DFT results

| crystal | method | electron barrier [eV] | work of separation [J/m²] | Fermi level's depth in the slab's own bands [eV] | log10 of the p-type contact resistivity [Ω cm²] |
|---|---|---|---|---|---|
| La-first Y3Si5-on-Si stack (plane 1 Sn occupancy 2/3, N_dop = 2.5 × 10²⁰ cm⁻³) | PBE | 0.219 | 2.72 | 0.00 | -8.65 |